First-principles data

Formula; Space group; Case; Theory; Result; measured
gamma-FeO2H; Cmcm; -; r²SCAN+U; net moment 0.00 μB/atom; -
Cr3GeN; Cmcm; double counting: fixed, kelvin: 600; PBEsol+DMFT at 600 K with a fixed double counting, paramagnetic; "paramagnet's gap by DMFT 0.0 eV; paramagnet's largest lasting local moment along one axis by DMFT 2.3 μB; largest instantaneous local moment along one axis by DMFT 2.92 μB"; -
CsH4BO4; P4/n; -; PBE; theoretical least direct gap 5.17 eV; -
Ta2Nb2Pd; Fmmm; -; r2SCAN; bulk modulus 192 GPa; -
BaHfF6; R-3; -; PBE0; volume 15.4 Å³/atom; -
PbSiAs2; I-42d; -; r²SCAN+rVV10; net moment 0.00 μB/atom; -
Tl4TiO4; I-4; -; HSE06; volume 24.6 Å³/atom; -
Mn5FeSi2; P-4m2; -; r2SCAN; "largest atomic moment 3.08 μB; magnetisation 0.38 T; size of the spin polarisation at Fermi level 99 %"; -
FeRhF6; R-3; -; PBE; net moment 0.00 μB/atom; -
CeB2C; R-3m; temperature: 3200; PET-OMat, by classical dynamics at 300 K; linear thermal expansion at 300 K in dynamics under a universal potential 8.9 10⁻⁶/K; -
CaMgPt2; Fm-3m; -; r2SCAN; volume 18.2 Å³/atom; -
Pb4S3I2; R-3m; -; vdW-DF-cx; density 7.11 g/cm³; Pb4S3I2 (orthorhombic high-pressure phase, Pnma): density = 7.564 g/cm³ (polycrystal, calculated from lattice parameters, X-ray)
Ra2SnCl6; P31m; -; DD-r²SCANH with spin-orbit coupling; excess of the least direct gap over the band gap by DD-r2SCANH 0.60 eV; -
Sc4Pt7Ga6; Im-3m; -; PBEsol; rise of pressure for each kelvin at fixed volume and 300 K by PBEsol 4.90 MPa/K; -
BaRh2AsP; I4mm; -; r2SCAN; "density 7.23 g/cm³; energy above competing phases 2 meV/atom; cohesive energy 4.86 eV/atom; states at Fermi level 0.66 per eV per atom"; -
Lu3O4Cl; P4/mmm; -; HSE06; theoretical band gap 2.24 eV; -